First-principles data

Compound  Symmetry  Case  Functional  Formation energy [eV/atom]  lab value
KCuS  Cmcm  -  r2SCAN+rVV10  -0.85  -
Ag2MoO4  Fd-3m, No. 227  -  r2SCAN+U  -1.23  formation enthalpy -200.5 kcal/mol (298 K)
Sm2ErAu3Sb4  I-42d  -  r2SCAN  -0.96  -
NaBaAlWO6  F-43m, No. 216  -  r2SCAN  -2.78  -
VWO4  Pbcn, No. 60  -  r2SCAN  -2.40  -
ReCo  P-6m2, No. 187  -  r2SCAN  0.18  -
Rb4TiSiAs4  I222, No. 23  -  r2SCAN+rVV10  -0.69  -
Pb2MoO4(SO4)  I-4  -  r2SCAN+rVV10  -1.79  -
Mg2SnP2Te  I-4m2, No. 119  -  r2SCAN+rVV10  -0.57  -
tau-boride Ti3Co20B6  -  -  r2SCAN  -0.27  -
WMoTe4  Pmc2_1, No. 26  -  vdW-DF-cx  -0.16  -
Y4Si9  P-6  -  r2SCAN+rVV10  -0.55  -
BaMg3Ga2Ge2O10Cl2  C2, No. 5  -  r2SCAN  -2.42  -
HgZn6O7  R3, No. 146  -  r2SCAN+rVV10  -1.45  -
Sc2Fe3Al  P6_3/mmc, No. 194  -  r2SCAN  -0.26  -
Y5BiSb4  I4/m  -  r2SCAN  -1.34  -
Ba3Mo2O9  R-3c, No. 167  -  r2SCAN  -2.79  -
Ag3ScSb2S6  R3  -  r2SCAN+rVV10  -0.58  -
HfWC2  R3m, No. 160  -  r2SCAN  -0.52  -
Y2Bi12PtRuO24  R-3, No. 148  -  r2SCAN  -1.49  -
TiGe2F8  C2/c  -  r2SCAN+U+rVV10  -2.82  -
Zr2NbTe2  I4/mmm, No. 139  nonmagnetic calculation  r2SCAN+rVV10  -0.76  -
Cu4Hf7S16  R-3m, No. 166  -  r2SCAN  -1.46  -
BiAl2Te4  P4/nnc  -  r2SCAN+rVV10  -0.47  -